With GGA-PBEsol, we obtain for a Li_{Zn} center in tetragonal La2Rh3ZnP4 (space group #115) (on 1 of 4 sublattice sites) a N(E) within ~0.4 eV of EF of 0.388 states/eV per atom.

Calculations on tetragonal Cs2SnBr4I2(101) (space group #139) (12.8 Å slab) with r²SCAN yield a CBM depth below vacuum of 4.76 eV.